Q: What does PBEsol on HSE06 geometries give for the point defect $\mathrm{Zn_{i}}$ in Ge-I (at the measured lattice, charge +1, spin 1/2, about Td symmetry, nucleus: Ge with 4 Ge at 2.45 to 2.51 Å and 1 Zn at 2.57 Å, 2.57 Å from the atom with the most spin, mean of 4 alike) (remark: probably depends on the cell's size; the isotropic part lacks core polarization)?
A: The a$_{iso}$(⁷³Ge) is -29.7 MHz and the b(⁷³Ge) (hyperfine tensor with A∥ = a + 2b) is -0.04 MHz.

Task: estimate the hybrid DFT (HSE06) result for the $\mathrm{V_{O}}$–$\mathrm{Al_{Ge}}$ pair in alpha-quartz GeO$_2$ (P3$_1$21) (charge 0, spin 1/2, about C1 symmetry, nucleus: Ge with 3 O at 1.76 to 1.78 Å, with the most spin) (remark: the isotropic part lacks core polarization).
Answer: a$_{iso}$(⁷³Ge) -645 MHz and b(⁷³Ge) (hyperfine tensor with A∥ = a + 2b) -22.3 MHz